Computed values

orthorhombic ScTe$_2$ (Pnma, orthorhombic), temperature: 300 by r²SCAN+U+rVV10 -> largest eigenvalue of κ$_{lat}$ (r2SCAN+U, phonon BTE, T = 300 K) 3.40 W/mK, average lattice thermal conductivity of the isotopically pure crystal at room temperature (BTE, r2SCAN+U) 2.17 W/mK, Γ$_{4ph}$/Γ$_{total}$ of heat-carrying phonons at room temperature (r2SCAN+U, BTE) 8.5 %, phonon mean free path at 50% cumulative lattice thermal conductivity at room temperature (BTE, r2SCAN+U) 34.4 nm, r2SCAN+U phonon thermal conductivity in the a direction at room temperature from Boltzmann transport theory 1.39 W/mK, κ$_{lat}$,b (300 K, BTE, r²SCAN+U) 3.40 W/mK
monoclinic Ca$_2$Mn$_3$O$_8$ (C2/m, monoclinic), temperature: 300 by r²SCAN+U (remark: without scattering by spins) -> largest eigenvalue of κ$_{lat}$ (r2SCAN+U, phonon BTE, T = 300 K) 21.18 W/mK, average lattice thermal conductivity of the isotopically pure crystal at room temperature (BTE, r2SCAN+U) 17.59 W/mK, r2SCAN+U phonon thermal conductivity in the a direction at room temperature from Boltzmann transport theory 13.18 W/mK, κ$_{lat}$,b (300 K, BTE, r²SCAN+U) 18.69 W/mK, c-axis lattice thermal conductivity at room temperature from the Boltzmann transport equation with r2SCAN+U 21.15 W/mK